DFT results

With PET-OMAD-S (machine-learned potential), we obtain for NbWGe2Si2 [C2/m] a lowest optical phonon at the zone centre (negative if imaginary) of 143.2 cm⁻¹.

With BEEF-vdW, we obtain for Ga3AlSbAs3 [P3m1] a lowest optical phonon at the zone centre (negative if imaginary) of 45.63 cm⁻¹.

With PET-OMat-S (machine-learned potential), we obtain for HfNb₂In [P4/mmm, #123] a lowest optical phonon at the zone centre (negative if imaginary) of 113.7 cm⁻¹.

With PET-OMat-S (machine-learned potential), we obtain for Pb2ZnSeTe2 [I4/mmm] a lowest optical phonon at the zone centre (negative if imaginary) of -112.7 cm⁻¹.

With PBEsol, we obtain for Mo₂RuTe₄ [P1̄, #2] a lowest optical phonon at the zone centre (negative if imaginary) of 69.17 cm⁻¹.

With PET-OMat-S (machine-learned potential), we obtain for Lu₃NiGa₂Ge₃ [P6̄2m, #189] a lowest optical phonon at the zone centre (negative if imaginary) of 67.97 cm⁻¹.

With MACE-MPA-0 (machine-learned potential), we obtain for Ta₂Cr₂AlC₃ [P6₃/mmc, #194] a lowest optical phonon at the zone centre (negative if imaginary) of 44.03 cm⁻¹.

With rVV10, we obtain for NiOF₃ [C2/m, #12] a lowest optical phonon at the zone centre (negative if imaginary) of -92.58 cm⁻¹.

Calculations on Fe3Si2 [R-3m] with MACE-MPA-0 (machine-learned potential) yield a lowest optical phonon at the zone centre (negative if imaginary) of 96.47 cm⁻¹.

Calculations on Ti₂Si₃ [P4̄c2, #116] with PET-OMat-S (machine-learned potential) yield a lowest optical phonon at the zone centre (negative if imaginary) of 60.37 cm⁻¹.

With PBEsol, we obtain for Ge6SSeTe4 [Cm] a lowest optical phonon at the zone centre (negative if imaginary) of 35.00 cm⁻¹.

With PBEsol, we obtain for Rb₂Zn₂PAs [P3m1, #156] a lowest optical phonon at the zone centre (negative if imaginary) of -26.86 cm⁻¹.

Calculations on zincblende SiSn (+1.5% biaxial strain in the (111) plane, other dimensions held) with GFN1-xTB (tight binding) yield a lowest optical phonon at the zone centre (negative if imaginary) of 346.0 cm⁻¹.

With PET-OMAD-S (machine-learned potential), we obtain for NaCu₂AsSe₄ [P4̄2m, #111] a lowest optical phonon at the zone centre (negative if imaginary) of -128.4 cm⁻¹.

With SevenNet-l3i5 (machine-learned potential), we obtain for SrAuGa [Pnma, #62] a lowest optical phonon at the zone centre (negative if imaginary) of 37.20 cm⁻¹.

With r2SCAN, we obtain for Nb₂RuTi₃ [P6₃/mmc, #194] a lowest optical phonon at the zone centre (negative if imaginary) of 121.5 cm⁻¹.

With MEAM (force field), we obtain for Mn₃FeCo₄ [P4/mmm, #123] a lowest optical phonon at the zone centre (negative if imaginary) of 100.2 cm⁻¹.

Calculations on UWN₄ [P4/mmm, #123] (+1.5% biaxial strain in the (001) plane, other dimensions held) with r2SCAN yield a lowest optical phonon at the zone centre (negative if imaginary) of -471.3 cm⁻¹.

With MACE-MPA-0 (machine-learned potential), we obtain for Zn₅NiSe₈ [F4̄3m, #216] a lowest optical phonon at the zone centre (negative if imaginary) of 40.19 cm⁻¹.

With PET-OMat-S (machine-learned potential), we obtain for Fe₂Ir₄Cu₃ [C2/m, #12] a lowest optical phonon at the zone centre (negative if imaginary) of 81.96 cm⁻¹.

With GFN1-xTB (tight binding), we obtain for Cu4CdHgBr8 [Amm2] a lowest optical phonon at the zone centre (negative if imaginary) of 30.00 cm⁻¹.

With r2SCAN, we obtain for YRh2GaSi [P4/nmm] a lowest optical phonon at the zone centre (negative if imaginary) of 72.02 cm⁻¹.

Calculations on rhenium ditelluride [P6̄m2, #187] with r²SCAN+rVV10 yield a lowest optical phonon at the zone centre (negative if imaginary) of 13.72 cm⁻¹.

With HISS, we obtain for VNi [P4/mmm, #123] a lowest optical phonon at the zone centre (negative if imaginary) of 201.6 cm⁻¹.

With MACE-MPA-0 (machine-learned potential), we obtain for CoCu2AuIn2 [P-4m2] a lowest optical phonon at the zone centre (negative if imaginary) of 61.98 cm⁻¹.

With HSE06, we obtain for AgAuNiIn [P3m1, #156] a lowest optical phonon at the zone centre (negative if imaginary) of 50.80 cm⁻¹.

Calculations on TiNbRh₆Pb₄ [Cmmm, #65] with PBEsol yield a lowest optical phonon at the zone centre (negative if imaginary) of -36.69 cm⁻¹.

Calculations on Ti₂Zr₂O [P4/mmm, #123] with PBEsol yield a lowest optical phonon at the zone centre (negative if imaginary) of 122.8 cm⁻¹.

With EAM (force field), we obtain for FeAu₅ [C2/m, #12] a lowest optical phonon at the zone centre (negative if imaginary) of 57.23 cm⁻¹.

With MACE-MPA-0 (machine-learned potential), we obtain for BaS6 [C2/c] a lowest optical phonon at the zone centre (negative if imaginary) of 38.32 cm⁻¹.

Calculations on Mo6Ru7 [R-3m] with PET-OMat-S (machine-learned potential) yield a lowest optical phonon at the zone centre (negative if imaginary) of -56.32 cm⁻¹.

With r2SCAN, we obtain for PdPt2Al [P4/mmm] a lowest optical phonon at the zone centre (negative if imaginary) of 94.30 cm⁻¹.